Simulation summary

DFT (PBEsol) predicts that Ra4Hg2SnBi (P4/mmm) has a rigidity modulus of 13 GPa and an E of 33 GPa.

r²SCAN+rVV10, for the best-conducting or the mean polarisation predicts that TiAlN2 (P4/mmm) has an energy ħω_pl of the lowest plasma resonance (highest-conductivity or mean polarisation) of 2.26 eV.

r²SCANh gives SnGeTe2 (Cm) a calculated smallest direct band-gap energy E_g,dir of 0.95 eV, a mass density of 6.06 g/cm^3 and an energy above the lowest-energy combination of other phases of 33 meV atom⁻¹.

r2SCAN meta-GGA predicts that Tc2ReMo (P4_2/mmc) has a formation energy from the elements of 0.06 eV atom⁻¹.